Simulation summary

We ran GFN1-xTB (tight binding) on PbSi7 (space group Pm) and found that its average volume per atom is 24.1 Å^3/atom.